DFT results

Task: estimate the r2SCAN result for tetragonal RuCoZrSi2 [#119].
Answer: bulk resistivity times mean free path along the axis where the product is largest 17.2 ×10⁻¹⁶ Ω m²

Q: What does r2SCAN give for hexagonal Pt3SrSi2 [#194]?
A: The bulk resistivity times mean free path along the axis where the product is largest is 113 ×10⁻¹⁶ Ω m².

Q: What does r2SCAN give for orthorhombic ScY [#51]?
A: The bulk resistivity times mean free path along the axis where the product is largest is 32.1 ×10⁻¹⁶ Ω m² and the current spin polarization is 1 %.

Task: estimate the r2SCAN result for CoPt2Sn4 [R-3m].
Answer: bulk resistivity times mean free path along the axis where the product is largest 52.9 ×10⁻¹⁶ Ω m²

Task: estimate the r2SCAN result for rhombohedral GaCr2V4 [#166].
Answer: bulk resistivity times mean free path along the axis where the product is largest 20.8 ×10⁻¹⁶ Ω m²

Task: estimate the r2SCAN result for tetragonal ordered W0.5Mo0.5Ni7 [#123].
Answer: bulk resistivity times mean free path along the axis where the product is largest 26.3 ×10⁻¹⁶ Ω m² and current spin polarization 2 %

Task: estimate the r2SCAN result for tetragonal ZnIr3Ti2 [#123].
Answer: bulk resistivity times mean free path along the axis where the product is largest 14.4 ×10⁻¹⁶ Ω m²

Task: estimate the r2SCAN result for orthorhombic Au2ScY3 [#26].
Answer: bulk resistivity times mean free path along the axis where the product is largest 31.7 ×10⁻¹⁶ Ω m²

Q: What does r2SCAN give for V2MoGe [P42/mmc]?
A: The bulk resistivity times mean free path along the axis where the product is largest is 29.2 ×10⁻¹⁶ Ω m².

Task: estimate the r2SCAN result for tetragonal In8Mg4Ba [#139].
Answer: bulk resistivity times mean free path along the axis where the product is largest 15.2 ×10⁻¹⁶ Ω m²

Task: estimate the r2SCAN result for Ta4MnCo [I422].
Answer: bulk resistivity times mean free path along the axis where the product is largest 15.7 ×10⁻¹⁶ Ω m² and current spin polarization 17 %

Task: estimate the r2SCAN result for tetragonal Pd3ZrSr2Sb4 [#115].
Answer: bulk resistivity times mean free path along the axis where the product is largest 130 ×10⁻¹⁶ Ω m²

Q: What does r2SCAN give for Sc3Se [I-4]?
A: The bulk resistivity times mean free path along the axis where the product is largest is 54.6 ×10⁻¹⁶ Ω m² and the current spin polarization is 1 %.

Q: What does r2SCAN give for tetragonal Ga4Zn3AuY2 [#115]?
A: The bulk resistivity times mean free path along the axis where the product is largest is 20.0 ×10⁻¹⁶ Ω m².

Q: What does r2SCAN give for monoclinic MgSc3N [#6]?
A: The bulk resistivity times mean free path along the axis where the product is largest is 81.2 ×10⁻¹⁶ Ω m² and the current spin polarization is -41 %.

Task: estimate the r²SCAN+rVV10 result for hexagonal Mo3K2As3 [#187].
Answer: bulk resistivity times mean free path along the axis where the product is largest 174 ×10⁻¹⁶ Ω m²

Q: What does r2SCAN give for orthorhombic Rh3Fe2Y2B4 [#69]?
A: The bulk resistivity times mean free path along the axis where the product is largest is 37.9 ×10⁻¹⁶ Ω m².

Task: estimate the r2SCAN result for monoclinic Au3Pt2Pd4 [#12].
Answer: bulk resistivity times mean free path along the axis where the product is largest 14.0 ×10⁻¹⁶ Ω m²

Q: What does r2SCAN give for Sc2IrPdIn4 [Amm2]?
A: The bulk resistivity times mean free path along the axis where the product is largest is 23.1 ×10⁻¹⁶ Ω m².

Task: estimate the r²SCAN+rVV10 result for monoclinic NbTa2Te6 [#12].
Answer: bulk resistivity times mean free path along the axis where the product is largest 101 ×10⁻¹⁶ Ω m²

Q: What does r2SCAN give for SrCaSi2 [Pmc21]?
A: The bulk resistivity times mean free path along the axis where the product is largest is 68.7 ×10⁻¹⁶ Ω m².

Q: What does r2SCAN give for tetragonal ordered Sr0.8Ca0.2Mg [#123]?
A: The bulk resistivity times mean free path along the axis where the product is largest is 15.3 ×10⁻¹⁶ Ω m².

Task: estimate the r2SCAN result for hexagonal Zr3Hf2Sb3 [#193].
Answer: bulk resistivity times mean free path along the axis where the product is largest 33.1 ×10⁻¹⁶ Ω m² and current spin polarization -19 %

Task: estimate the r2SCAN result for Au6ZnIn [P4/mmm].
Answer: bulk resistivity times mean free path along the axis where the product is largest 9.26 ×10⁻¹⁶ Ω m²